First-principles data

## clean hexagonal La$_2$O$_3$(0001), C atom (bonded to 2 H, C and S) of intact adsorbed EtSH, adsorption density 0.83 nm⁻²
r2SCAN ΔSCF on r2SCAN+rVV10 geometries results
remark: not checked against measurements; at best metastable, as a reacted form is lower
initial-state part of the C 1s shift (relative to C bonded to 2 H, C and S in gaseous EtSH): 0.34 eV

## bare monoclinic HfO2(-111), C atom (in C12H10Co2O6; bonded to 3 C and Co) of reacted dicobalt hexacarbonyl tert-butylacetylene (rearranged), coverage 0.76 per nm²
r2SCAN ΔSCF on r2SCAN+rVV10 geometries results
remark: not checked against measurements; other products may be lower
initial-state part of the C 1s shift (relative to C bonded to 2 C and 2 Co in gaseous CCTBA): 0.68 eV

## AlN(0001), with NH2 on three in four of the top Al atoms and NH3 on the rest, C atom (in CO2; bonded to 2 O, and to N of the surface) of reacted CO2 (turned into CH2NO2 (with NH2 from the slab, on Al)), coverage 1.00 per nm²
r2SCAN ΔSCF on r2SCAN+rVV10 geometries results
remark: not checked against measurements; the slab has an unscreened polarization field; other products may be lower
initial-state part of the C 1s shift (relative to C bonded to 2 O in gaseous CO2): -1.46 eV

## (OH + H)/Si(100)-(2×1) (one pair per dimer, all OH on one side of the row), C atom (in C2H2; bonded to H and C, and to Si of the surface; one of 2 alike) of reacted C2H2 (inserted into a surface Si-Si bond), adsorption density 0.85 nm⁻²
r2SCAN ΔSCF on r2SCAN+rVV10 geometries results
remark: not checked against measurements; the surface is metastable, as it has a lower form; other products may be lower
initial-state part of the C 1s shift (relative to C bonded to H and C in gaseous C2H2): 0.10 eV